First-principles data

Q: What does HSE give for Ti4VMo (Amm2) (remark: doubtful: the cell and its end members may not have kept one structure)?
A: The mixing energy relative to V5Mo and Ti5Mo in the Cmmm structure is 90.44 meV atom⁻¹.